{"formula": "(benzene)(1,3-cyclohexadiene)ruthenium adsorbed on Mo(110), with half a layer of O in threefold hollows (2×1)", "case": "coverage 0.89 per nm², intact", "xc": "r2SCAN+rVV10", "remark": "partly dissociated, with a bond stretched by over 18%; at best metastable, as a reacted form is lower in r2SCAN+rVV10", "shortest bond length between an Ru atom of the adsorbate and an Mo atom of the surface [Å]": 2.72, "shortest bond length between an C atom of the adsorbate and an Mo atom of the surface [Å]": 2.31, "shortest bond length between an Ru atom of the adsorbate and an O atom of the surface [Å]": 2.19, "largest Ru-C bond length change, adsorbed minus free molecule [Å]": 1.806, "maximum change in C–C bond length upon adsorption [Å]": -0.061, "largest C-H bond length change, adsorbed minus free molecule [Å]": 0.016}
{"formula": "RuCp2 adsorbed on bare β-Mo2N(001)", "case": "non-dissociative adsorption, θ = 0.69 nm⁻²", "xc": "vdW-DF2", "remark": "partly dissociated, with a bond stretched by over 18%; the surface is metastable, as it has a lower form; a bond of the surface opens", "shortest bond length between an Ru atom of the adsorbate and an Mo atom of the surface [Å]": 2.54}